Computed values

* NbSnS₂Se₂ (space group Cm, no. 8), under +1.8% shear between [010] and [100]: PBE+D3(BJ) density of states N(E) averaged over approximately E_F ± 0.2 eV 0.397 states/eV per atom, strain energy 0.679 meV per atom, shearing stress 0.445 GPa
* NbW₃C₄ (space group Imm2, no. 44): PBEsol density of states N(E) averaged over approximately E_F ± 0.2 eV 0.392 states/eV per atom
* TaWO₄ (space group Cmmm, no. 65): LDA density of states N(E) averaged over approximately E_F ± 0.2 eV 0.441 states/eV per atom
* CoBi2GeO6 (space group R3), -2.25% biaxial strain in the (0001) plane: r²SCAN density of states N(E) averaged over approximately E_F ± 0.2 eV 0.645 states/eV per atom, degree of spin polarisation around E_F -100 %, max. atomic spin moment m_s 2.616 Bohr magnetons
* Pd3Fe (space group Pm-3m), on the lattice of Ni3Fe: r²SCAN density of states N(E) averaged over approximately E_F ± 0.2 eV 0.623 states/eV per atom, ⟨v_F⟩ 4.284 10⁵ m/s, degree of spin polarisation around E_F -46.11 %, max. atomic spin moment m_s 3.170 Bohr magnetons [lab value: unstrained Pd3Fe (Cu3Au type, Pm-3m): ordered moment 2.7 μB (for Fe)]
* ZrSnS₂Se₂, free-standing 2D crystal, +2% in-plane biaxial strain: LDA density of states N(E) averaged over approximately E_F ± 0.2 eV 0.148 states/eV per atom
* Bi₃P₄, free-standing 2D crystal: PBE density of states N(E) averaged over approximately E_F ± 0.2 eV 0.579 states/eV per atom
* PrFe₂Ge₂ (space group I4/mmm, no. 139), under +3.38% shear between [100] and [001]: PBEsol (remark: doubtful) density of states N(E) averaged over approximately E_F ± 0.2 eV 1.417 states/eV per atom, degree of spin polarisation around E_F 61.16 %, max. atomic spin moment m_s 1.881 Bohr magnetons, strain energy 4.152 meV per atom